tetragonal WSi2 in I4/mmm, (001) surface, 3.9 Å film by PW91 (remark: doubtful: it includes the strain energy of another functional's geometry) => E_surf 2.30 J/m²
(100) La2Si3N4O3 surface in P-42_1m, 3.9 Å thick layer by vdW-DF-cx (remark: doubtful: it includes the strain energy of another functional's geometry) => E_surf 1.91 J/m²
Pb2SSe in R-3m, (11-20) surface, 8.5 Å film by PBE (remark: doubtful: it includes the strain energy of another functional's geometry) => E_surf 0.23 J/m²
(10-10) wurtzite ZnS surface in P6_3mc, 6.5 Å thick layer by SevenNet-0 (machine-learned potential) => E_surf 0.41 J/m²
iron arsenide FeAs4 in C2/c, (001) facet, 14.8 Å thick layer by SevenNet-0 (machine-learned potential) => E_surf 0.71 J/m²
Al2PAs in R3m, (11-20) surface, 7.9 Å film by RPBE (remark: doubtful: it includes the strain energy of another functional's geometry) => E_surf 0.66 J/m²
(001) rock-salt SnSe surface in Fm-3m, 12.0 Å thick layer by PET-OMat-S (machine-learned potential) => E_surf 0.06 J/m²
(001) scheelite-type HfSiO4 surface in I4_1/a, 5.3 Å thick layer by CHGNet 0.3.0 (machine-learned potential) => E_surf 0.66 J/m²
GaAl2N2As in I-4m2, (100) surface, 5.1 Å film by PET-OMat-S (machine-learned potential) => E_surf 1.01 J/m²
(0001) β-Si3N4 surface in P6_3/m, 7.3 Å thick layer by non-SCC DFTB (tight binding) => E_surf 1.63 J/m² [observed: Si3N4 (phase not stated): mean surface energy = 1.8 J/m² (clean powder surface)]
(11-20) wurtzite CdSe surface in P6_3mc, 6.4 Å thick layer by PBEsol => E_surf 0.33 J/m²
(11-20) ordered In0.5Al0.5N surface in P3m1, 8.3 Å thick layer by PBEsol => E_surf 1.48 J/m²
YPaO4 in I41/amd, (110) surface, 7.5 Å film by r²SCAN => E_surf 1.36 J/m²
Ca2N in R-3m, (11-20) surface, 10.7 Å film by LDA (remark: doubtful: it includes the strain energy of another functional's geometry) => E_surf 0.94 J/m²
(11-20) ZnGeN2 surface in R3m, 4.8 Å thick layer by PBE+D3 (remark: doubtful: it includes the strain energy of another functional's geometry) => E_surf 1.74 J/m²
indium lead telluride InPbTe2 in P4/mmm, (110) facet, 12.6 Å thick layer by PBEsol => E_surf 0.21 J/m²
TaW6 intermetallic in Fmmm, (010) facet, 11.2 Å thick layer by SevenNet-0 (machine-learned potential) => E_surf 3.06 J/m²
Ti2Mo2CN in I-4m2, (100) surface, 4.2 Å film by PET-OMAD-S (machine-learned potential) => E_surf 2.06 J/m²
NiCu2 in Immm, (010) surface, 7.2 Å film by PET-OMat-S (machine-learned potential) => E_surf 1.90 J/m²
(11-20) 2H delafossite InCuO2 surface, 8.4 Å thick layer by r²SCAN+rVV10 => E_surf 1.24 J/m²
(001) ordered Hf0.25Zr0.75O2 surface in Immm, 10.4 Å thick layer by LDA (remark: doubtful: it includes the strain energy of another functional's geometry) => E_surf 1.31 J/m²
FeCoPd2 intermetallic in Pmmm, (110) facet, 8.8 Å thick layer by MACE-MPA-0 (machine-learned potential) => E_surf 1.59 J/m²
GeSi4C in Cm, (010) surface, 3.6 Å film by PET-MAD-S 1.6 (machine-learned potential) => E_surf 1.08 J/m²
CoCuAl intermetallic in P3m1, (11-20) facet, 6.7 Å thick layer by MACE-MPA-0 (machine-learned potential) => E_surf 1.50 J/m²